compound	space group	method	result
La7Pt5	C2/m	r²SCAN	elastic tensor component C11 88.5 GPa; elastic tensor component C12 51.5 GPa; elastic tensor component C13 42.9 GPa; elastic tensor component C22 92.3 GPa; elastic tensor component C23 38.9 GPa; elastic tensor component C33 78.8 GPa
LaCoSn5	P4/mmm, #123	r²SCAN	absolute value of the spin moment μS at the Co site (SOC included) 1.10 μB
Y5BiP6	C2/m	r²SCAN	bulk modulus 88.2 GPa
AgBiIn4Se8	R3m, #160	r2SCAN+rVV10	C_abs/V of a small sphere in water (400–700 nm) 5.1 μm²/μm³; C_abs/V of a small sphere in water (700–1350 nm) 1.1 μm²/μm³